{"compound": "GeSe2 in the amorphous state", "system": "reaction Se-Se + H2S → Se-SH + H-Se of one molecule with one Se-Se bond, at one 2.34 Å bond picked for a low transition state, with the attacked Se bonded to 1 Se and 1 Ge, and the leaving Se to 1 Se and 1 Ge at an angle of 102° to the bond, with the molecule beside it, before it reacts", "method": "r2SCAN+rVV10", "remark": "a learned potential made the glass", "Bader charge on Se at the site of attack [e]": -0.22, "Bader charge of the leaving selenium [e]": -0.19, "Bader charge on the S atom of the molecule [e]": 0.05, "Bader charge of the transferred hydrogen [e]": -0.02}
{"compound": "As2Se3 in the amorphous state", "system": "reaction Se-Se + H2O → Se-OH + H-Se of one molecule with one Se-Se bond, at one 2.36 Å bond picked for a low transition state, with the attacked Se bonded to 1 Se and 1 As, and the leaving Se to 1 Se and 1 As at an angle of 99° to the bond, before the molecule comes", "method": "r2SCAN+rVV10", "remark": "a learned potential made the glass", "Bader charge on Se at the site of attack [e]": -0.18, "Bader charge of the leaving selenium [e]": -0.15}